| Formula | System | Theory | Remark | Result |
|---|---|---|---|---|
| clean TiN(100) surface | reaction MoCl5 → MoCl5* (between the inhibitors) at a full inhibitor layer of benzenethiol (bound by PhSH → C6H5S* + ½ H2; 2.8 per nm²), 10 Pa gas pressure, 1.78 nm² cell | transition-state theory on r2SCAN+rVV10 | not checked against measurements; a lower path may exist; from a constrained structure, not a true saddle; the inhibitors move aside, over an unknown barrier; the product can fall back, so it assumes a further step that takes 1 s; the top may be a constrained point on the way into the layer; with estimated vibrations | log10 of the net rate per site in s⁻¹, ignoring competing reactions (250 °C) -8.7; log10 of the net rate per site in s⁻¹, ignoring competing reactions (400 °C) -3.6; log10 of the net rate per site in s⁻¹, ignoring competing reactions (550 °C) -1.1 |
| amorphous SiO2 with 4.1×10¹⁴ OH/cm² | MoO2Cl2 adsorbed on a full inhibitor layer of phenol (bound by phenol + OH* → C6H5O* + H2O; 4.1 per nm²), 10 Pa gas pressure, 1.45 nm² cell | transition-state theory on r2SCAN+rVV10 | not checked against measurements; one patch of a glass that a learned potential made; the slab has a lower form; with estimated vibrations | log10 of the equilibrium fractional coverage by the intact molecule, ignoring reactions (400 °C) -9.7 |